{"formula": "BaIrSbO6", "sg": "P312", "case": "neutral Sb interstitial, 27-atom cell", "xc": "BLYP", "total magnetization of the cell [μ_B]": 1, "maximum site-projected spin moment [μ_B]": 0.316}
{"formula": "BaNiO₃", "sg": "P6₃mc, hexagonal", "case": "Ir atom occupying a Ni lattice site, 1-in-6 replacement", "xc": "DFT-PBEsol", "total magnetization of the cell [μ_B]": 1, "maximum site-projected spin moment [μ_B]": 0.519}
{"formula": "In2Al4P3Sb3", "sg": "P3m1", "case": "Zn substituting for In (next to 3 P and 1 Sb), 1 in 8", "xc": "SOGGA11", "remark": "doubtful", "total magnetization of the cell [μ_B]": 0.422, "maximum site-projected spin moment [μ_B]": 0.033}
{"formula": "HfO₂", "sg": "Pbcn, orthorhombic", "case": "N atom occupying an O lattice site, 1-in-16 replacement", "xc": "DFT-PBEsol", "total magnetization of the cell [μ_B]": 1, "maximum site-projected spin moment [μ_B]": 0.624}
{"formula": "ferroelectric LiTaO3", "sg": "R3c", "case": "Ru substituting for Li, 1 in 8", "xc": "vdW-DF2", "remark": "doubtful", "total magnetization of the cell [μ_B]": 0.391, "maximum site-projected spin moment [μ_B]": 0.125}
{"formula": "CaO₉Ru₂Sr₃", "sg": "P2₁/c, monoclinic", "case": "Zr atom occupying a Sr lattice site (site 3 of 3), 1-in-12 replacement", "xc": "PBEsol+SOC", "remark": "not the ground state; doubtful: the moment doesn't fit the electron count, so bands are partly filled on this k-mesh", "total magnetization of the cell [μ_B]": 18.93, "maximum site-projected spin moment [μ_B]": 1.778, "largest magnitude of the atomic orbital moment μ_L [μ_B]": 0.056}
{"formula": "YInO3", "sg": "P63cm", "case": "Pb substituting for In, 1 in 6", "xc": "r2SCAN+rVV10", "total magnetization of the cell [μ_B]": 0.966, "maximum site-projected spin moment [μ_B]": 0.195}
{"formula": "CsIO₆Pd", "sg": "P312, trigonal", "case": "neutral Cs self-interstitial, 27-atom host supercell", "xc": "r2SCAN+rVV10", "total magnetization of the cell [μ_B]": 1, "maximum site-projected spin moment [μ_B]": 0.281}
{"formula": "Zn2SnSiN4", "sg": "I-4", "case": "neutral Sn vacancy, 40-atom cell", "xc": "BLYP+D3", "remark": "doubtful: the run may have ended in a false, metastable or unconverged electronic or spin state", "total magnetization of the cell [μ_B]": 0.001, "maximum site-projected spin moment [μ_B]": 0.001}
{"formula": "scheelite O₄ScV", "case": "Pb atom occupying a vanadium lattice site, 10% Pb doping", "xc": "DFT-PBEsol", "total magnetization of the cell [μ_B]": 1, "maximum site-projected spin moment [μ_B]": 0.088}
{"formula": "BiGaO3", "sg": "P-1", "case": "neutral Bi vacancy, 30-atom cell", "xc": "vdW-DF2", "total magnetization of the cell [μ_B]": 3, "maximum site-projected spin moment [μ_B]": 0.627}
{"formula": "cubic Gd₂O₃", "case": "P atom occupying an O lattice site, 1-in-24 replacement", "xc": "DFT-r2SCAN", "total magnetization of the cell [μ_B]": 113, "maximum site-projected spin moment [μ_B]": 6.924}
{"formula": "L12 NbRu₃", "case": "Co atom occupying a Nb lattice site, 1-in-8 replacement", "xc": "DFT-PBEsol", "remark": "doubtful", "total magnetization of the cell [μ_B]": 0.655}
{"formula": "FePtSc₂", "sg": "Fm-3m, cubic", "case": "neutral vacancy on the Fe sublattice, 32-atom host supercell", "xc": "HSE12s", "remark": "doubtful", "total magnetization of the cell [μ_B]": 11.02}
{"formula": "clinopyroxene GeMgO₃", "sg": "C2/c, monoclinic", "case": "Mo atom occupying a Mg lattice site (site 2 of 2), 25% Mo doping", "xc": "DFT-PBEsol", "remark": "doubtful: the moment doesn't fit the electron count, so bands are partly filled on this k-mesh", "total magnetization of the cell [μ_B]": 2.686, "maximum site-projected spin moment [μ_B]": 1.755}
{"formula": "O₈V₂Zn₃", "sg": "Cmce, orthorhombic", "case": "Ir atom occupying a Zn lattice site (site 2 of 2), 1-in-6 replacement", "xc": "r2SCAN+D3(BJ)-ATM", "total magnetization of the cell [μ_B]": 1, "maximum site-projected spin moment [μ_B]": 0.342}
{"formula": "Y7RuI12", "sg": "R-3", "case": "Br substituting for I (site 1 of 2), 1 in 24", "xc": "optB88-vdW", "remark": "doubtful: the smearing may have much effect on the result", "total magnetization of the cell [μ_B]": 0.004, "maximum site-projected spin moment [μ_B]": 0.001}
{"formula": "wurtzite-derived Mg₂N₃P", "case": "Y atom occupying a Mg lattice site, 1-in-16 replacement", "xc": "DFT-PBEsol", "remark": "doubtful: the moment doesn't fit the electron count, so bands are partly filled on this k-mesh", "total magnetization of the cell [μ_B]": 0.889, "maximum site-projected spin moment [μ_B]": 0.177}
{"formula": "CsHgNdSe₃", "sg": "Cmcm, orthorhombic", "case": "K atom occupying a Cs lattice site, 1-in-6 replacement", "xc": "DFT-r2SCAN", "total magnetization of the cell [μ_B]": 18, "maximum site-projected spin moment [μ_B]": 2.770}
{"formula": "MgZn7SSe7", "sg": "Cm", "case": "Cu substituting for Zn (site 5 of 5), 7.14% Cu", "xc": "rMS-RPBEl", "remark": "doubtful: the moment doesn't fit the electron count, so bands are partly filled on this k-mesh", "total magnetization of the cell [μ_B]": 0.727, "maximum site-projected spin moment [μ_B]": 0.263}
{"formula": "BMg₃N₃", "sg": "P4/mmm, tetragonal", "case": "Cu atom occupying a Mg lattice site (5-fold site), 1-in-24 replacement", "xc": "DFT-r2SCAN", "remark": "doubtful", "total magnetization of the cell [μ_B]": 1}
{"formula": "cubic CaF₂", "case": "Cu atom occupying a Ca lattice site, 1-in-8 replacement", "xc": "vdW-DF2", "total magnetization of the cell [μ_B]": 1, "maximum site-projected spin moment [μ_B]": 0.724}
{"formula": "Ag₂AlF₇Zn weberite", "case": "Hg atom occupying an Ag lattice site (8-fold site), 1-in-8 replacement", "xc": "DFT-r2SCAN", "total magnetization of the cell [μ_B]": 1, "maximum site-projected spin moment [μ_B]": 0.401}
{"formula": "B-O₅V₂", "case": "C atom occupying an O lattice site (site 1 of 3), 10% C doping", "xc": "PBEsol+SOC", "total magnetization of the cell [μ_B]": 1.925, "maximum site-projected spin moment [μ_B]": 0.583, "largest magnitude of the atomic orbital moment μ_L [μ_B]": 0.002}
{"formula": "O₈Si₃Ti", "sg": "Pmmm, orthorhombic", "case": "neutral vacancy on the Si sublattice (site 1 of 3), 36-atom host supercell", "xc": "PBEsol+SOC", "remark": "doubtful: the moment doesn't fit the electron count, so bands are partly filled on this k-mesh", "total magnetization of the cell [μ_B]": 3.333, "maximum site-projected spin moment [μ_B]": 0.393, "largest magnitude of the atomic orbital moment μ_L [μ_B]": 0.003}
{"formula": "PbFCl-type ClEuO", "sg": "P4/nmm, tetragonal", "case": "neutral vacancy on the Eu sublattice, 24-atom host supercell", "xc": "DFT-HSE06", "total magnetization of the cell [μ_B]": 39, "maximum site-projected spin moment [μ_B]": 5.957}
{"formula": "CuMg₂O₆Te", "sg": "P1, triclinic", "case": "neutral vacancy on the Mg sublattice (5-fold site), 30-atom host supercell", "xc": "mBJ", "total magnetization of the cell [μ_B]": 3, "maximum site-projected spin moment [μ_B]": 1.105}
{"formula": "NaYCoWO6", "sg": "P21", "case": "neutral Y-on-W antisite, 40-atom cell", "xc": "DFT-r2SCAN", "total magnetization of the cell [μ_B]": 15, "maximum site-projected spin moment [μ_B]": 2.940}
{"formula": "brownmillerite-type Al₂Ca₂O₅", "case": "Hg atom occupying an Al lattice site (4-fold site), 1-in-8 replacement", "xc": "DFT-r2SCAN", "remark": "doubtful: the moment doesn't fit the electron count, so bands are partly filled on this k-mesh", "total magnetization of the cell [μ_B]": 0.778, "maximum site-projected spin moment [μ_B]": 0.128}
{"formula": "Co₃La₂NiSi₄", "sg": "C222, orthorhombic", "case": "Zn atom occupying a Co lattice site (site 1 of 3), 1-in-9 replacement", "xc": "DFT-HSE06", "remark": "doubtful", "total magnetization of the cell [μ_B]": 14.06}
{"formula": "Mg₃MnO₄", "sg": "Cmmm, orthorhombic", "case": "neutral vacancy on the Mg sublattice (site 2 of 2), 32-atom host supercell", "xc": "WC", "total magnetization of the cell [μ_B]": 0.000, "maximum site-projected spin moment [μ_B]": 4.299}
{"formula": "MgZnO2", "sg": "P3m1", "case": "neutral Zn vacancy, 36-atom cell", "xc": "DFT-PBEsol", "total magnetization of the cell [μ_B]": 2, "maximum site-projected spin moment [μ_B]": 0.231}